Calculated properties

Crystal & System & Theory & Remark & Log10 of the uptake rate on Cu(111) over that on SiOCH (150 °C) \\
\hline
bare Cu(111) versus methylated amorphous SiO2 (a model of SiOCH), with 2.8 Si-CH3 and 1.4 OH per nm² & initial uptake of RuO4 after the inhibitor bis(dimethylamino)dimethylsilane (100 Pa; a full layer wherever it stays), precursor at 10 Pa & transition-state theory on r2SCAN+rVV10 (no better than guessing on published processes) & this method missed its lab check on sticking probabilities; first steps on ideal surfaces, not a film's selectivity; one patch of a glass that a learned potential made; the slab may have a lower form; this approach missed its lab check on selectivity; uptake on Cu(111) may be too high; uptake on SiOCH may be too low & 1.0 \\